Computed values

When the (100) surface of LiNbWO6 (P-421m) (7.0 Å film) is calculated with HSE06, the calculated minimum vertical band gap is 4.260 eV.
We ran MEAM (force field) on MnFeCoNi (P3m1) (remark: without LO-TO splitting) and found that its highest optical phonon frequency at Γ is 290 cm^-1.
We ran r2SCAN on S on the P site (S_P) (site 2 of 2) in Ga3Al2P3Sb2 (Cm) (1 of 9 replaced) and found that its lattice parameter a is 6.990 angstrom, its unit-cell edge length b is 20.27 angstrom, its c lattice constant is 4.114 angstrom, its average distance from the dopant site to its 4 nearest neighbors is 2.482 angstrom and its volume change per atom is 0.389 %.
When Ba3AlInO6 (Cmcm) is calculated with MACE-MPA-0 (machine-learned potential), the aggregate shear-wave velocity VS is 2.631 km s⁻¹ and the Debye temperature from elastic constants is 343.8 K.
When the (010) facet of C54 TiGe2 (film 8.5 angstroms in thickness) is calculated with LDA, the workfunction is 4.51 eV.
We ran r2SCAN on the (100) facet of Ta3Mo (Pmma) (film 11.5 angstroms in thickness) and found that its near-Fermi-level density of states (DOS, window half-width ≈ 0.2 eV) is 1.042 states/eV per atom.
When the (11-20) facet of CoCuIn3 (P3m1) (film 6.6 angstroms in thickness) is calculated with PBEsol (remark: doubtful), the near-Fermi-level density of states (DOS, window half-width ≈ 0.2 eV) is 0.629 states/eV per atom.
When Cs2OsO4 (I-42m) is calculated with PBEsol, the bulk modulus K is 15 GPa.
We ran r2SCAN on Te substituting for Sb in Ga4N2AsSb (P-4m2) (1 in 4) (remark: doubtful) and found that its ΔE_sub is -0.22 eV.
When the (010) facet of BeCdHgTe3 (Cm) (film 10.9 angstroms in thickness) is calculated with WC, the ionisation energy is 5.15 eV.
When Mo on the W site (Mo_W) (next to 8 Al and 4 Co) in W4CoCuAl10 (P4/mmm) (25% Mo doping) is calculated with LDA, the near-Fermi-level density of states (DOS, window half-width ≈ 0.4 eV) is 0.408 states/eV per atom, the degree of spin polarisation around EF is -34.06 %, the total magnetization of the cell is 1.532 μB and the largest single-site spin moment (m_max) is 1.185 μB.
When P on the S site (P_S) (site 1 of 8) in BeCdZn2S4 (Cm) (1 of 16 replaced) is calculated with r2SCAN, the lattice parameter a is 25.40 angstrom, the unit-cell edge length b is 3.768 angstrom, the c lattice constant is 6.580 angstrom, the average distance from the dopant site to its 4 nearest neighbors is 2.398 angstrom and the volume change per atom is -0.126 %.
We ran LDA on Fr2AsOF5 (I4mm) (remark: doubtful) and found that its harmonic mean of the directional hole effective masses is 2.920 m0.
When HfZrTiIn (Pmmm) is calculated with RPA@r²SCAN, the energy of mixing ΔE_mix (reference states: HfTi2In and HfZr2In, both in space group P4/mmm) is 10.26 meV atom⁻¹.
We ran PBEsol on Cr2Co2NiPt3 (Fmmm) (remark: doubtful) and found that its near-Fermi-level density of states (DOS, window half-width ≈ 0.4 eV) is 1.130 states/eV per atom, its degree of spin polarisation around EF is 75.80 %, its VRH shear modulus G is 141.1 GPa, its polycrystalline Young's modulus (Hill) is 351.9 GPa, its ω_max(Γ) of the simulation cell is 274.8 cm^-1 and its largest single-site spin moment (m_max) is 2.472 μB.
When the (11-20) surface of ScZrCu4Ga2 (P-6m2) (8.3 Å film) is calculated with LDA (remark: doubtful: it includes the strain energy of another functional's geometry), the specific surface energy is 2.03 J/m2.
When a neutral vacancy on the Zn sublattice (V_Zn) (site 2 of 3) in CaMg2Zn9 (C2/m) (36 atoms/cell) is calculated with HSE06, the near-Fermi-level density of states (DOS, window half-width ≈ 0.4 eV) is 0.246 states/eV per atom.
When the (001) surface of Ag2Zn8Ga (C2/m) (19.0 Å film) is calculated with HSE06, the workfunction is 4.06 eV.
When Sc2FePd (P4/mmm) is calculated with r2SCAN, the near-Fermi-level density of states (DOS, window half-width ≈ 0.4 eV) is 0.328 states/eV per atom.
When In2ScAg2Pd (I4/mmm) is calculated with PBEsol, the E_form is -0.34 eV/atom.
When Co23B6 (Fm-3m) is calculated with r²SCAN+rVV10, the near-Fermi-level density of states (DOS, window half-width ≈ 0.4 eV) is 0.908 states/eV per atom, the degree of spin polarisation around EF is -61.75 % and the largest single-site spin moment (m_max) is 2.230 μB.
When the (100) surface of Sr3Al2Sn2 (Immm) (6.7 Å film) is calculated with PBEsol, the workfunction is 3.23 eV.
When the (11-20) facet of ZnCN2 (R-3m) (film 9.7 angstroms in thickness) is calculated with PBEsol, the electron affinity χ is 3.65 eV.
When a neutral vacancy on the W sublattice (V_W) (next to 6 Se) in WSeS (P-6m2) (24-atom supercell, referenced to the pure elements) is calculated with PBEsol (remark: doubtful: it includes the strain energy of another functional's geometry), the E_form is 4.75 eV.
When a neutral vacancy on the Ba sublattice (V_Ba) in Ba2CaMg3 (P4/mmm) (24 atoms/cell) is calculated with PBEsol, the mean outward NN displacement Δr around the defect is -0.230 angstrom and the displacement d_max of the most displaced host atom is 0.569 angstrom.
We ran mTASK on Pb substituting for Mn in YMn3Al4O12 (Im-3) (1 in 6) (remark: not the ground state) and found that its largest single-site spin moment (m_max) is 4.036 μB.
When Zr2AlN (R-3m) is calculated with HSE06, the calculated band gap is 0.00 eV.
We ran PBEsol+DMFT on the (100) facet of LiSr2RuO6 (I4/m) (film 8.2 angstroms in thickness) and found that its largest persistent d-electron local moment in the paramagnet is 1.338 μB and its largest equal-time local magnetic moment of any d shell is 2.026 μB.
When the (001) facet of Cs2HgBr (Cmcm) (film 7.7 angstroms in thickness) is calculated with PBEsol, the specific surface energy is 0.18 J/m2.
We ran r²SCAN+rVV10 on the (001) surface of Ni2Cu (C2/c) (4.0 Å film) and found that its near-Fermi-level density of states (DOS, window half-width ≈ 0.2 eV) is 0.894 states/eV per atom, its degree of spin polarisation around EF is -63.51 % and its largest single-site spin moment (m_max) is 0.816 μB.
We ran r2SCAN on Sc on the Ta site (Sc_Ta) in TaPd (P4/nmm) (1 of 16 replaced) and found that its lattice parameter a is 3.284 angstrom, its c lattice constant is 6.106 angstrom, its average distance from the dopant site to its 14 nearest neighbors is 2.996 angstrom and its volume change per atom is 0.416 %.
When double perovskite In2MnNiO6 is calculated with HSEsol, the calculated band gap is 2.87 eV.